At the Boltzmann equation in r2SCAN+U level, Ca4Mn3O3(BO3)3(CO3) (P63) (remark: without scattering by spins) shows a mean lattice thermal conductivity in r2SCAN+U at 300 K in grains of 50 nm of 1.9 W/(m K).